Simulation summary

r2SCAN ΔSCF on r2SCAN+rVV10 geometries gives a Ru atom (bonded to 6 C, and to 3 Ru of the surface) of intact adsorbed (2,4-dimethylpentadienyl)(ethylcyclopentadienyl)ruthenium on bare Ru(0001) (coverage 0.99 per nm²) (remark: its lab check passed, but had no case like this; partly dissociated, with a bond stretched by over 18%; less sure for a transition metal in a compound) a Ru 3d5/2 binding energy (referenced to the Fermi level, calibrated to one measured line) of 279.77 eV, a Ru 3d5/2 chemical shift referenced to the substrate's own Ru 3d5/2 line of -0.22 eV, an initial-state Ru 3d5/2 chemical shift referenced to the substrate signal of -0.51 eV and a ΔBE_final(Ru 3d5/2) vs. substrate peak of 0.29 eV.